r²SCAN run on Fe7Rh (100) surface (No. 229) finished: surface energy = 2.48 J/m2